At the r2SCAN meta-GGA level, F diffusion in bulk hcp Ru (remark: this method missed its lab check) shows a Q$_d$, including any defect formation of 1.94 eV. According to r2SCAN meta-GGA, grain-boundary diffusion of Co along the Σ11 (113)[1$\bar{1}$0] symmetric tilt boundary of fcc Ir (remark: this method missed its lab check) has an activation energy Q for diffusion parallel to [1$\bar{1}$0], incl. any defect formation of 2.76 eV, an activation energy Q for diffusion parallel to [33$\bar{2}$], incl. any defect formation of 3.87 eV, a change in diffusion activation energy from bulk to boundary (direction of lowest activation energy) of -1.31 eV and an E$_a$,gb(min) − E$_a$,bulk + ΔE$_{seg}$ of -1.43 eV.